Calculated properties

BaVNiP2 (I-4m2)
functional: SevenNet-0 (machine-learned potential)
bulk modulus: 85 GPa

TaAlB (Cmcm)
functional: DFT-r2SCAN
electron-phonon coupling constant λ: 0.404
electrons' mean free path at 300 K: 8.852 nm